Simulation summary

## amorphous InGaZnO4 of low density (5.24 g/cm³), O atom (bonded to 1 In and 2 Ga at 1.85 to 2.20 Å), defect-free, quenched sample 1
r²SCAN with semicore states results
remark: such values missed their lab check; a learned potential made the glass
quadrupole coupling C_Q of ¹⁷O: 5.50 MHz

## amorphous 5:1:3 indium-gallium-zinc oxide, O atom (bonded to 3 In; 2.97 Å from the defect) at an O vacancy (charge +2; the missing O was bonded to 3 In and 1 Zn; nearest metals In at 2.3 Å, In at 2.3 Å, Zn at 2.6 Å, In at 2.6 Å and In at 3.7 Å)
r²SCAN results
remark: such values missed their lab check; a learned potential made the glass
quadrupole coupling C_Q of ¹⁷O: 5.20 MHz
field-gradient asymmetry η: 0.59